Calculated properties

* La4MgGa2 (R-3m): r2SCAN resistivity times mean free path along worst axis 23.3 ×10⁻¹⁶ Ω m²
* La$_2$MgIr$_4$Sn$_3$ (P$\bar{4}$m2, no. 115): r2SCAN resistivity times mean free path along worst axis 23.3 ×10⁻¹⁶ Ω m²
* YAg$_6$Al$_4$ (P$\bar{6}$m2, no. 187): r2SCAN resistivity times mean free path along worst axis 16.8 ×10⁻¹⁶ Ω m²
* Mg$_{10}$ZnIn$_6$ (P$\bar{3}$1m, no. 162): r2SCAN resistivity times mean free path along worst axis 14.0 ×10⁻¹⁶ Ω m²
* YMgZn$_{17}$ (R3m, no. 160): r2SCAN resistivity times mean free path along worst axis 21.2 ×10⁻¹⁶ Ω m²
* ScTi$_2$Se$_4$ (C2/m, no. 12): r2SCAN resistivity times mean free path along worst axis 441 ×10⁻¹⁶ Ω m²
* La$_3$GaO (C2/m, no. 12): r2SCAN+rVV10 resistivity times mean free path along worst axis 395 ×10⁻¹⁶ Ω m²
* CuAu$_5$Al (Cmcm, no. 63): r2SCAN resistivity times mean free path along worst axis 19.2 ×10⁻¹⁶ Ω m²
* Sr2IrPd3Ga4 (P-4m2): r2SCAN resistivity times mean free path along worst axis 28.9 ×10⁻¹⁶ Ω m²
* HfZr$_{14}$Nb (Amm2, no. 38): r2SCAN resistivity times mean free path along worst axis 14.8 ×10⁻¹⁶ Ω m²
* Sc$_3$Ni$_2$Zn$_3$ (P$\bar{6}$2m, no. 189): r2SCAN resistivity times mean free path along worst axis 20.2 ×10⁻¹⁶ Ω m²
* Fe$_2$VAl (P4/mmm, no. 123): r2SCAN resistivity times mean free path along worst axis 72.6 ×10⁻¹⁶ Ω m²
* CoAl$_2$ (I4/mmm, no. 139): r2SCAN resistivity times mean free path along worst axis 40.9 ×10⁻¹⁶ Ω m², spin polarisation of current 99 %
* CaCuZn$_3$ (Cmcm, no. 63): r2SCAN resistivity times mean free path along worst axis 15.8 ×10⁻¹⁶ Ω m²
* Ba$_2$Ag$_3$ZnGa$_4$ (P$\bar{4}$m2, no. 115): r2SCAN resistivity times mean free path along worst axis 36.4 ×10⁻¹⁶ Ω m²
* ScZr9Al2 (P4/mmm): r2SCAN resistivity times mean free path along worst axis 27.5 ×10⁻¹⁶ Ω m²
* HfZr$_2$Ru$_5$Si$_2$ (P4/mbm, no. 127): r2SCAN resistivity times mean free path along worst axis 109 ×10⁻¹⁶ Ω m²
* La$_6$YIn$_2$ (C2/m, no. 12): r2SCAN resistivity times mean free path along worst axis 30.5 ×10⁻¹⁶ Ω m²
* Sc$_2$Co$_5$InB$_2$ (P4/mbm, no. 127): r2SCAN resistivity times mean free path along worst axis 60.0 ×10⁻¹⁶ Ω m², spin polarisation of current 3 %
* Ba$_2$MgPt$_4$In$_3$ (P$\bar{4}$m2, no. 115): r2SCAN resistivity times mean free path along worst axis 27.7 ×10⁻¹⁶ Ω m²
* In$_8$Sn$_3$ (C2/m, no. 12): r2SCAN resistivity times mean free path along worst axis 9.96 ×10⁻¹⁶ Ω m²
* LaAg$_2$SnSi (I4mm, no. 107): r2SCAN resistivity times mean free path along worst axis 23.7 ×10⁻¹⁶ Ω m²
* La4CuAu2Sb8 (I-42m): r2SCAN+rVV10 resistivity times mean free path along worst axis 51.0 ×10⁻¹⁶ Ω m²
* Y$_5$Zr$_4$Co$_4$ (I4/m, no. 87): r2SCAN resistivity times mean free path along worst axis 44.0 ×10⁻¹⁶ Ω m², spin polarisation of current 12 %